Na3GdBr6 (space group R3), neutral V_Na (site 3 of 3), 30-atom cell, from the pure elements by MACE-MPA-0 (machine-learned potential) => E_f 2.93 eV
Ru11Rh (space group Amm2), neutral V_Ru (site 8 of 8), 36-atom cell, Ru-rich by MACE-MPA-0 (machine-learned potential) => E_f 2.88 eV
KLaTi2O6 (space group P4/mmm), neutral V_Ti, 40-atom cell, from the pure elements by r2SCAN meta-GGA (remark: doubtful: it includes the strain energy of another functional's geometry) => E_f 16.00 eV
hexagonal WC (space group P-6m2), neutral V_W, 36-atom cell, C-rich by SCAN (remark: doubtful: it includes the strain energy of another functional's geometry) => E_f 6.34 eV
CdZnW2O8 (space group P2), neutral O vacancy (site 2 of 4), 24-atom cell, from the pure elements by vdW-DF-cx (remark: doubtful: it includes the strain energy of another functional's geometry) => E_f 5.08 eV
ordered Ge0.5Si2.5N4 (space group Pm), neutral V_Si (site 4 of 5), 28-atom cell, from the pure elements by DFT-LDA (remark: doubtful: it includes the strain energy of another functional's geometry) => E_f 12.21 eV
B2 LuIr (space group Pm-3m), neutral Lu vacancy, 32-atom cell, Ir-rich by DFT (PBEsol) => E_f 2.72 eV
zincblende Si0.5Ge0.5 (space group F-43m), neutral F_i, 32-atom cell, Si-rich by DFT (PBE) (remark: doubtful: it includes the strain energy of another functional's geometry) => E_f -1.11 eV
TiNbCo4 (space group F-43m), neutral Nb-on-Ti antisite, 24-atom cell, from the pure elements by DFT (PBE) (remark: doubtful: it includes the strain energy of another functional's geometry) => E_f 0.60 eV
C16 Al2Cu, neutral N_i, 24-atom cell, Al-rich by r2SCAN meta-GGA (remark: doubtful) => E_f -1.37 eV
PtPdSi (space group I-4m2), neutral V_Pd, 24-atom cell, from the pure elements by AM05 (remark: doubtful: it includes the strain energy of another functional's geometry) => E_f 1.87 eV
Li2GeTeO6 (space group R3), neutral V_Te, 40-atom cell, from the pure elements by DFT-LDA (remark: doubtful: it includes the strain energy of another functional's geometry) => E_f 13.65 eV
In2AlGaN4 (space group Pm), neutral N vacancy (next to 1 Al, 2 Ga and 1 In), 32-atom cell, from the pure elements by DFT (PBE) => E_f 2.83 eV
TiNi2AuZn2 (space group P4mm), neutral B_i, 24-atom cell, from the pure elements by DFT (PBE) => E_f 0.31 eV
InGaS3 (space group R3c), neutral Ga_In, 40-atom cell, from the pure elements by r2SCAN+rVV10 => E_f 0.33 eV
Na2FeO4 (space group Cmcm), neutral Na vacancy (6-fold site), 28-atom cell, from the pure elements by DFT (PBE) => E_f 3.55 eV
HfSiC2 (space group R3m), neutral V_Si, 28-atom cell, from the pure elements by SevenNet-l3i5+D3(BJ) (machine-learned potential) => E_f 5.88 eV
PtNiS2 (space group R3m), neutral Ni_S (next to 3 Ni), 28-atom cell, from the pure elements by PET-OMat-S (machine-learned potential) (remark: doubtful: it includes the strain energy of another functional's geometry) => E_f 2.10 eV
Mg5ZnO6 (space group C2/m), neutral V_Mg (site 3 of 3), 24-atom cell, from the pure elements by DFT (PBEsol) (remark: doubtful: it includes the strain energy of another functional's geometry) => E_f 8.27 eV
In2AsSb (space group P3m1), neutral As vacancy, 36-atom cell, from the pure elements by DFT (PBE) => E_f 2.03 eV
TiSnS3Se (space group P3m1), neutral V_Se, 24-atom cell, from the pure elements by DFT-LDA => E_f 1.10 eV
SnBr2 (space group Pnma), neutral V_Sn, 24-atom cell, Br-rich by rev-vdW-DF2 => E_f -0.25 eV
Ti2TaNbB8 (space group Pmmm), neutral V_B (site 1 of 2), 24-atom cell, from the pure elements by DFT (PBEsol) => E_f 1.53 eV
ordered Hf0.5Zr0.5N (space group I41/amd), neutral Zr_Hf, 32-atom cell, from the pure elements by PET-OMAD-S (machine-learned potential) => E_f -0.09 eV
hcp Mg, neutral Mg_i, 36-atom cell, from the pure elements by PET-OMat-S (machine-learned potential) => E_f 2.32 eV
ZrNbCN (space group R3m), neutral Zr_Nb, 28-atom cell, from the pure elements by PET-OMat-S (machine-learned potential) => E_f -1.26 eV
Al2NP (space group P3m1), neutral Al_P, 36-atom cell, from the pure elements by DFT (PBE) => E_f 3.49 eV
ZrTe5, neutral V_Te (next to 1 Te and 2 Zr) in a sheet, 36-atom cell, Zr-rich by DFT (PBE) => E_f 0.18 eV
Te-I, neutral V_Te, 27-atom cell, from the pure elements by revPBE+D3(BJ) (remark: doubtful: it includes the strain energy of another functional's geometry) => E_f 1.46 eV [observed: Te (P3121): vacancy formation energy 0.8 eV (single crystal, approximate, from quenched-in acceptor concentration attributed to vacancies, quenching)]
Ba2NbTiO6 (space group P4/mmm), neutral V_Ba, 30-atom cell, from the pure elements by optB88-vdW (remark: doubtful: it includes the strain energy of another functional's geometry) => E_f 4.78 eV
In5Ga2P7 (space group Cm), neutral V_In (site 3 of 3), 28-atom cell, from the pure elements by PET-OMat-S (machine-learned potential) => E_f 3.92 eV
ScCdInO4 (space group R3m), neutral Sc_Cd, 49-atom cell, from the pure elements by r2SCAN meta-GGA => E_f -5.38 eV